## Cu(C10H13N2O8)⁻ (aq), distorted octahedral, doublet, ligand bound by 2 amine N and 4 carboxyl O, protonated at carboxyl O; ligand, in any protonation state: ethylenediaminetetraacetate
ωB97M-V/SMD//B3LYP-D4 with no outer waters results
IAO partial charge of Cu: 1.34 e
intrinsic atomic orbital charge on the ethylenediaminetetraacetate ligand: -2.34 e
highest IAO charge on any H atom: 0.436 e
Nα − Nβ on Cu: 0.71